PET-OMat-S (machine-learned potential) run on Mn₂Ag₃Al (space group P4mm, no. 99) finished: lowest optical phonon at the zone centre (negative if imaginary) = 64.94 cm⁻¹
r2SCAN+D3(BJ) run on C₁₀H₄Cl₅NO₂S (space group P1̄, no. 2), under uniaxial strain of -1% in the [001] direction finished: lowest optical phonon at the zone centre (negative if imaginary) = 32.27 cm⁻¹
SevenNet-l3i5 (machine-learned potential) run on BeCd₄Se₃Te₂ (space group Imm2, no. 44) finished: lowest optical phonon at the zone centre (negative if imaginary) = 26.55 cm⁻¹
MACE-MPA-0 (machine-learned potential) run on Ag2Se3 (space group Fdd2) finished: lowest optical phonon at the zone centre (negative if imaginary) = 16.84 cm⁻¹
PBEsol run on AlRuNi₂C (space group P4/mmm, no. 123) finished: lowest optical phonon at the zone centre (negative if imaginary) = 114.9 cm⁻¹
PET-MAD-S 1.6 (machine-learned potential) run on Ru₄PtGa₅ (space group P4/mmm, no. 123) finished: lowest optical phonon at the zone centre (negative if imaginary) = 49.52 cm⁻¹
PBEsol run on Ta2PtSiGe (space group I4/m) finished: lowest optical phonon at the zone centre (negative if imaginary) = 49.92 cm⁻¹
HISS run on Pt5PbGe (space group P4/mmm) finished: lowest optical phonon at the zone centre (negative if imaginary) = 63.89 cm⁻¹
HSE06 run on Au₇Ag₂ (space group P3̄1m, no. 162) finished: lowest optical phonon at the zone centre (negative if imaginary) = 46.25 cm⁻¹
HSE06 run on Ta4RhAl (space group I422) finished: lowest optical phonon at the zone centre (negative if imaginary) = 64.68 cm⁻¹
MACE-MPA-0 (machine-learned potential) run on ScAgGa (space group P6̄m2, no. 187) finished: lowest optical phonon at the zone centre (negative if imaginary) = 67.42 cm⁻¹
PBEsol run on Rh5Ni (space group Cmmm) finished: lowest optical phonon at the zone centre (negative if imaginary) = 158.6 cm⁻¹
LDA run on carbon diselenide (CSe₂) (space group P4₂/mnm, no. 136), under 1 GPa finished: lowest optical phonon at the zone centre (negative if imaginary) = 17.74 cm⁻¹
PET-OMAD-S (machine-learned potential) run on RbAgCdS₂ (space group P2/c, no. 13) finished: lowest optical phonon at the zone centre (negative if imaginary) = 27.63 cm⁻¹
SevenNet-0 (machine-learned potential) run on Sc₂IrCoGa₄ (space group Amm2, no. 38) finished: lowest optical phonon at the zone centre (negative if imaginary) = 59.38 cm⁻¹
r2SCAN run on Cu4GeSb3 (space group Pm-3m) finished: lowest optical phonon at the zone centre (negative if imaginary) = 26.10 cm⁻¹
r2SCAN run on Co₃As (space group Pm3̄n, no. 223) finished: lowest optical phonon at the zone centre (negative if imaginary) = 48.36 cm⁻¹
EAM (force field) run on W2Co3Ni3 (space group R32) finished: lowest optical phonon at the zone centre (negative if imaginary) = 40.01 cm⁻¹
MACE-MPA-0 (machine-learned potential) run on Hf₅Sb₄ (space group P6₃/mcm, no. 193) finished: lowest optical phonon at the zone centre (negative if imaginary) = 41.96 cm⁻¹
rVV10 run on ZrPt₂Se₃Te₃ (space group P3m1, no. 156) finished: lowest optical phonon at the zone centre (negative if imaginary) = 25.26 cm⁻¹
PET-MAD-S 1.6 (machine-learned potential) run on ZrPo (space group P63/mmc), +1.5% uniaxial strain along [1-100] finished: lowest optical phonon at the zone centre (negative if imaginary) = 95.45 cm⁻¹
MACE-MPA-0 (machine-learned potential) run on Au₆Cu₅ (space group Immm, no. 71) finished: lowest optical phonon at the zone centre (negative if imaginary) = 50.53 cm⁻¹
GFN1-xTB (tight binding) run on Pt₇Sn (space group Fm3̄m, no. 225) finished: lowest optical phonon at the zone centre (negative if imaginary) = 66.77 cm⁻¹
r2SCAN run on CsTlAg2Br4 (space group I222) finished: lowest optical phonon at the zone centre (negative if imaginary) = 23.47 cm⁻¹
MACE-MPA-0 (machine-learned potential) run on PuIr3B2 (space group P6/mmm), +2.4% biaxial strain in the (0001) plane finished: lowest optical phonon at the zone centre (negative if imaginary) = 63.89 cm⁻¹
PET-OMat-S (machine-learned potential) run on WMoRuCo3 (space group R3m) finished: lowest optical phonon at the zone centre (negative if imaginary) = -86.96 cm⁻¹
PBEsol run on Cu₂CdSiSSe₃ (space group Cm, no. 8) finished: lowest optical phonon at the zone centre (negative if imaginary) = 46.42 cm⁻¹
PBEsol run on MgZn₂O₃ (space group I4̄m2, no. 119), (110)-plane biaxial strain: -1% finished: lowest optical phonon at the zone centre (negative if imaginary) = 115.3 cm⁻¹, mean electronic relative permittivity = 4.211, long-wavelength refractive index (mean over directions) = 2.052
MACE-MPA-0 (machine-learned potential) run on MgGeS₃ (space group C2/c, no. 15) finished: lowest optical phonon at the zone centre (negative if imaginary) = 64.30 cm⁻¹
PET-MAD-S 1.6 (machine-learned potential) run on Ca3Ga4Al2 (space group C2/m) finished: lowest optical phonon at the zone centre (negative if imaginary) = 61.13 cm⁻¹
PET-OMAD-S+D3(BJ) (machine-learned potential) run on Na₂MgI₄ (space group Cmmm, no. 65) finished: lowest optical phonon at the zone centre (negative if imaginary) = 39.27 cm⁻¹
PET-OMat-S (machine-learned potential) run on Pb₃CdS₄ (space group Pmm2, no. 25) finished: lowest optical phonon at the zone centre (negative if imaginary) = 31.79 cm⁻¹